Computed values

In₃Li in Pm3̄m (in the In₃Ga lattice) was studied in DFT (LDA) (remark: doubtful: the k-mesh, or the interpolation on it, may be too coarse), where its electronic density of states near the Fermi level (within about 0.2 eV) equals 0.468 states/eV per atom and its mean Fermi velocity ⟨v_F⟩ equals 10.22 10⁵ m/s. Ru3Zn in P-6m2 (+2% biaxial strain in the (10-10) plane) was studied in DFT-HSE06, where its electronic density of states near the Fermi level (within about 0.2 eV) equals 0.412 states/eV per atom, its mean Fermi velocity ⟨v_F⟩ equals 6.819 10⁵ m/s, its E_strained − E_unstrained equals 17.86 meV atom⁻¹ and its mean in-plane normal stress in the tension-positive convention equals 10.03 GPa. L12 ScIr3 in Pm-3m was studied in HSEsol (remark: without LO-TO splitting), where its top zone-centre optical mode equals 268 1/cm. TiNbSb in I4mm was studied in DFT-r2SCAN, where its lattice parameter a equals 3.546 Å, its unit-cell edge length c equals 8.870 Å, its volumetric mass density equals 7.817 g/cm3 and its mean distance to the closest neighbouring atom equals 2.900 Å. Ta₂Ru₂NiCo₃ in C2/m was studied in DFT-PBEsol, where its θ_D^el equals 460.8 K. InGa₂NSb₂ in Cm was studied in DFT-r2SCAN, where its mean distance d_avg of the 4 nearest atoms from the N site equals 2.120 Å. Within r2SCAN+D3(BJ), CaY₂O₄ in Cmcm is found to have a ΔE_f of -3.68 eV atom⁻¹. Within PET-MAD-S 1.6 (machine-learned potential), Pb₄MgS₅ in R3̄m (under 2 GPa) (remark: without LO-TO splitting) is found to have a top zone-centre optical mode of 311 1/cm. SrCo₂As₂ in I4/mmm was studied in DFT-PBEsol (remark: without LO-TO splitting), where its top zone-centre optical mode equals 286 1/cm. Cs₂MoOBr₅ in I4mm ((001) biaxial strain, ε = -1.5%) was studied in CHGNet 0.3.0 (machine-learned potential), where its E_strained − E_unstrained equals 0.537 meV atom⁻¹ and its mean in-plane normal stress in the tension-positive convention equals -0.151 GPa. MgAg2GeSe4 in I-42m was studied in DFT-HSE06, where its calculated lowest direct bandgap equals 1.189 eV. Within rev-vdW-DF2, Be₂Mg₃Se₅ in R3m is found to have a calculated bandgap energy of 2.59 eV. ZrRhCuSn in F-43m was studied in DFT-PBEsol, where its stiffness matrix element C44 equals 67.83 GPa and its ν_H equals 0.416. Within DFT-r2SCAN, Pt₈NiAu in P4/m is found to have a volumetric mass density of 19.89 g/cm3, a mean distance to the closest neighbouring atom of 2.697 Å, a lattice parameter a of 6.216 Å, a unit-cell edge length c of 3.925 Å, an average bond length from Au to its 12 closest atoms of 2.825 Å and an average bond length from Ni to its 12 closest atoms of 2.727 Å. Within DFT-HSE06, ScAg in Cmcm (remark: without LO-TO splitting) is found to have a top zone-centre optical mode of 205 1/cm. Within SevenNet-l3i5 (machine-learned potential), Ni5Pb in Cmmm is found to have a B_0 of 155 GPa.